Calculations on Ti$_{3}$Pb$_{2}$BaO$_{9}$ [No. 6] with LDA yield a calculated maximum bandgap in the neighbourhood of the Fermi energy of 2.004 eV and a calculated HOMO-LUMO energy gap ΔE$_{HL}$ of 2.004 eV.
With HSE06, we obtain for As$_{\mathrm{Te}}$ in CuLaCaSe$_{2}$Te [No. 63] (substituted fraction x = 1/6) (remark: doubtful: the k-mesh, or the interpolation on it, may be too coarse) a calculated maximum bandgap in the neighbourhood of the Fermi energy of 1.071 eV, a cell spin magnetic moment of 1 μ_B and a maximum local spin moment of 0.254 μ_B.
With HSE06, we obtain for Al$_{3}$Ga$_{2}$InP$_{6}$ [No. 115] a calculated maximum bandgap in the neighbourhood of the Fermi energy of 2.252 eV and a calculated HOMO-LUMO energy gap ΔE$_{HL}$ of 2.252 eV.
With HSE06, we obtain for Br$_{\mathrm{F}}$ (next to 2 Cd) in ordered RbMg$_{0.5}$Cd$_{0.5}$F$_{3}$ [No. 123] (substituted fraction x = 1/18) a calculated maximum bandgap in the neighbourhood of the Fermi energy of 5.930 eV and a calculated HOMO-LUMO energy gap ΔE$_{HL}$ of 5.930 eV.
Calculations on PbCd5S2Se4 [Cm] with DD-r²SCANH yield a calculated maximum bandgap in the neighbourhood of the Fermi energy of 1.862 eV and a calculated HOMO-LUMO energy gap ΔE$_{HL}$ of 1.862 eV.
Calculations on a neutral Li interstitial in RbScCr2O8 [C2/m] (36-atom cell) with HSE06 (remark: doubtful) yield a calculated maximum bandgap in the neighbourhood of the Fermi energy of 2.390 eV.
Calculations on Zn$_{3}$Cd$_{4}$SeTe$_{6}$ [No. 160] with HSE06 yield a calculated maximum bandgap in the neighbourhood of the Fermi energy of 1.389 eV and a calculated HOMO-LUMO energy gap ΔE$_{HL}$ of 1.389 eV.
Calculations on a neutral O interstitial in CdZnS2 [Pmm2] (24-atom cell) with DD-r²SCANH yield a calculated maximum bandgap in the neighbourhood of the Fermi energy of 2.755 eV and a calculated HOMO-LUMO energy gap ΔE$_{HL}$ of 2.755 eV.
Calculations on V$_{\mathrm{Se}}$ (q = 0) (site 3 of 4) in Ba$_{2}$SiSe$_{5}$ [No. 8] (periodic cell with 32 atoms) with PBEsol yield a calculated maximum bandgap in the neighbourhood of the Fermi energy of 1.092 eV and a calculated HOMO-LUMO energy gap ΔE$_{HL}$ of 1.092 eV.
With HSE06, we obtain for AlGa$_{3}$In$_{2}$Sb$_{6}$ [No. 115] a calculated maximum bandgap in the neighbourhood of the Fermi energy of 0.605 eV and a calculated HOMO-LUMO energy gap ΔE$_{HL}$ of 0.605 eV.
With r2SCAN, we obtain for Ga$_{\mathrm{Zn}}$ (site 3 of 3) in Zn$_{3}$HgMg$_{2}$S$_{6}$ [No. 8] (substituted fraction x = 1/9) a calculated maximum bandgap in the neighbourhood of the Fermi energy of 2.034 eV and a calculated HOMO-LUMO energy gap ΔE$_{HL}$ of 0.000 eV.
With r2SCAN, we obtain for ordered Cd$_{0.75}$Zn$_{0.25}$S$_{0.25}$Se$_{0.75}$ [No. 38] a calculated maximum bandgap in the neighbourhood of the Fermi energy of 1.259 eV and a calculated HOMO-LUMO energy gap ΔE$_{HL}$ of 1.259 eV.